Computed values

compound & symmetry & case & theory & remark & result \\
\hline
ReO2⁻ formation by electron attachment to gas-phase ReO2Br with loss of a neutral bromine atom & - & - & B2GP-PLYP-D3(BJ)//ωB97X-D3(BJ) & not checked against measurements & thermochemical threshold energy at 0 K 1.94 eV \\
HfZrO4 & Pc, #7 & defect pair of a H interstitial and a H interstitial, polar orthorhombic phase, Hf and Zr in alternate (001) planes, charge 0, atom: Zr with 7 O at 2.07 to 2.37 Å and 2 H at 2.08 to 2.30 Å, 2.1 Å from the defect & r²SCAN ΔSCF & such values missed their lab check, which had only other elements & core-level Zr 3d binding-energy shift (relative to the perfect crystal) 0.08 eV; initial-state part of the Zr 3d shift (relative to the perfect crystal) 0.17 eV; final-state (screening) part of the Zr 3d shift (relative to the perfect crystal) -0.09 eV \\
solid Fe(tmeda)(hfac)2 & - & molecular crystal in the P21/c structure, primitive cell of 4 formula units & r²SCAN-D4//rev-vdW-DF2 & the same calculation in rev-vdW-DF2 missed its lab check on differences between like compounds & static sublimation energy (no vibrations) 124.4 kJ/mol; sublimation enthalpy at 298 K (estimated as the static energy minus 2RT) 119.5 kJ/mol; D4 dispersion part of the static sublimation energy 75.0 kJ/mol \\
reaction Ru(PhEt)(chd)* → Ru(PhEt)* + chd* on Ru(10-15) & - & PhEt: ethylbenzene, chd: 1,3-cyclohexadiene & harmonic transition-state theory on RPBE//rev-vdW-DF2 & a bond is so stretched that an adsorbate may be little more than its pieces & log10 of the forward rate constant in s⁻¹ (200 °C) 6.5; log10 of the forward rate constant in s⁻¹ (300 °C) 7.7; log10 of the forward rate constant in s⁻¹ (400 °C) 8.6 \\
ZnO(s) & P63mc & etch reaction ZnO(s) + 2 Hacac(g) → Zn(acac)2(g) + H2O(g) & HSE06-D3(BJ)//r²SCAN+rVV10 & only r2SCAN+rVV10 has a lab check's verdict & overall reaction energy per atom removed 0.34 eV \\
the aqueous cleavage of the Al-O bond of [C2H8AlO8]⁺ (SMILES O=C1[O][Al+:1](<-[OH2])(<-[OH2])(<-[OH2])(<-[OH2:2])[O]C1=O, between its mapped atoms) by water & - & 3 further explicit waters, in pure water, water exchange & r²SCAN-D4/SMD//B3LYP-D4 & this method missed its lab check; the change with temperature is unreliable; ωB97M-V's barriers on metals are below measured ones & log10 of the Eyring rate per bond in s⁻¹ (80 °C, in pure water) 7.6; log10 of the Eyring rate per bond in s⁻¹ (160 °C, in pure water) 8.7 \\
180-degree domain wall lying in (100) in ferroelectric Pca21 HfO2 & - & with the tetragonal pattern reversed and the polar layers in register, at -2% biaxial strain across the polar axis & HSE06 on r²SCAN+rVV10 geometries & not checked against measurements & calculated band gap (of a single domain, on the supercell's k-mesh) 6.1 eV; calculated band gap (with the walls, on the supercell's k-mesh) 5.9 eV; valence band edge relative to a single domain's 0.13 eV; conduction band edge relative to a single domain's -0.09 eV \\
gas-phase dissociative electron attachment e⁻ + TMDSO → CH3SiHOSiH(CH3)2⁻ + CH3 & - & parent molecule: 1,1,3,3-tetramethyldisiloxane & ωB97M-V//ωB97X-D3(BJ) & not checked against measurements & thermochemical threshold energy at 0 K 2.79 eV \\
amorphous SiO2 with 4.1 OH per nm² & - & loss peak (mostly the symmetric C-H stretch of CH3 bonded to N) in the infrared difference spectrum (after less before, reacting groups only, field normal to the surface, 20 cm-1 line width) of the step O-H* + O-SiMe2(NMe2)* → (O)2SiMe2* + HNMe2 (earlier: SiMe2(NMe2)2 binds at O-H and loses NMe2 as HNMe2), 1.5 nm² cell & r²SCAN+rVV10 & such values missed their lab check in r2SCAN+rVV10; one small patch, and a learned potential made the glass; the product may have lower forms & harmonic wavenumber 2962 cm-1 \\
wurtzite Al0.67Sc0.33N with Ca on 2.08% of the cation sites and Si on 2.08% of the cation sites & - & stress-free, one quasi-random Al30Sc16SiCaN48 cell & GGA-PBEsol & the same calculation in r2SCAN+rVV10 missed its lab check & optical permittivity perpendicular to c 5.43; optical permittivity along c 5.73 \\
aqueous [Zr(C2H3O2)(OH)3(H2O)2] & - & distorted octahedral, singlet, ligand bound by 1 carboxyl O; ligand, in any protonation state: acetate & ωB97M-V/SMD//B3LYP-D4 with no outer waters & - & intrinsic atomic orbital charge on Zr 1.72 e; intrinsic atomic orbital charge on the acetate ligand -0.58 e; mean intrinsic atomic orbital charge per water ligand 0.12 e; mean intrinsic atomic orbital charge per hydroxide ligand -0.46 e; intrinsic atomic orbital charge on the most positive H 0.437 e \\
low-density non-crystalline InGaZnO4 (mass density 5.24 g/cm³) & - & O atom (bonded to 1 In, 1 Ga and 1 Zn; 2.78 Å from the defect) at an O vacancy holding two H (charge +2; as one H on metal and a hydroxyl; the missing O was bonded to 2 Ga and 2 Zn; nearest metals Ga at 1.8 Å, Ga at 1.9 Å, Zn at 2.6 Å, Zn at 3.4 Å and Zn at 3.6 Å) & LAK on r²SCAN geometries & such values missed their lab check; a learned potential made the glass; includes a lasting rearrangement of the glass & quadrupole coupling C_Q of ¹⁷O -5.04 MHz \\